First-principles data

| crystal | case | functional | remark | ¹⁷O C_Q [MHz] | asymmetry parameter of the nuclear quadrupole interaction |
|---|---|---|---|---|---|
| InGaZnO4 in the amorphous phase | O atom (bonded to 2 In and 1 Zn; 3.59 Å from the defect) at an O vacancy holding one H (charge +1; as H on metal; the missing O was bonded to 1 In, 1 Ga and 1 Zn; nearest metals In at 1.9 Å, Ga at 2.3 Å, Zn at 2.4 Å, In at 2.8 Å and In at 3.4 Å) | r²SCAN | such values missed their lab check; a learned potential made the glass | 4.92 | 0.12 |